B20 GeRu, (100) surface plane; DFT-PBEsol; work function 4.7 eV
B19 WIr (space group Pmma), (111) surface; DFT (r2SCAN); work function 4.9 eV
Ge3SbTe6 (space group P21/m), (20-1) surface plane; r²SCAN+rVV10; work function 4.9 eV
Sr2IrO4 (space group I4/mmm), (001) surface; DFT (r2SCAN); work function 2.6 eV
Ti4Rh3 (space group I4/mmm), (110) surface; DFT (r2SCAN); work function 4.2 eV
CrAl7 (space group Fm-3m), (110) surface; DFT (r2SCAN); work function 4.1 eV
B3NbW (space group Cmcm), (131) surface plane; DFT (r2SCAN); work function 4.5 eV
ZrNb3C4 (space group R-3m), (01-18) surface; DFT (r2SCAN); work function 3.5 eV
La3TeS2 (space group P-3m1), (10-13) surface; r²SCAN+rVV10; work function 2.7 eV
In3Sb3Zr10 (space group P-62m), (10-10) surface plane; DFT (r2SCAN); work function 4.2 eV
Ta3Pd2 (space group R-3m), (01-15) surface; r²SCAN+rVV10; work function 4.6 eV
Hf2N4Zr3 (space group P-3m1), (10-14) surface plane; DFT (r2SCAN); work function 2.5 eV
MoRu3 (space group P63/mmc), (10-13) surface plane; DFT (r2SCAN); work function 4.4 eV
HfNi2ZnAl4 (space group I4/mmm), (116) surface, no spin; DFT (r2SCAN); work function 4.2 eV
HgTe4Y5 (space group I4/m), (110) surface plane; r²SCAN+rVV10; work function 3.1 eV
BV2 (space group I4/mcm), (103) surface plane; DFT (r2SCAN); work function 4.2 eV
ScCu3Al2 (space group P63/mmc), (10-12) surface; DFT (r2SCAN); work function 4.0 eV
AlIn3Sc2 (space group Cmmm), (151) surface plane; DFT (r2SCAN); work function 3.9 eV
BFe4Gd (space group P6/mmm), (11-20) surface plane; DFT (r2SCAN); work function 3.7 eV
GeIn2Mn2 (space group P-3m1), (11-20) surface plane; DFT (r2SCAN); work function 4.1 eV
As2Ca2MnO2Zn2 (space group I4/mmm), (107) surface plane; DFT (r2SCAN); work function 2.7 eV
HfPd15Sn4 (space group P4/mmm), (115) surface plane; r²SCAN+rVV10; work function 4.8 eV
FeGa2Mn (space group P4/mmm), (111) surface plane; DFT (r2SCAN); work function 4.6 eV
Ga2SZr4 (space group C2/m), (40-1) surface plane; DFT (r2SCAN); work function 3.4 eV